SrPb2Te2Se (C2); HSE12s; calculated band gap E_g: 1.58 eV
TaSn4S5Se5 (Cm, No. 8), 2D sheet, 1 layer; HSE06+D3(BJ); calculated band gap E_g: 0.00 eV
PtAl3 (Pnma, No. 62); r²SCAN+rVV10; calculated band gap E_g: 0.00 eV
TiIr2 (Fd-3m, No. 227); revTPSS; calculated band gap E_g: 0.00 eV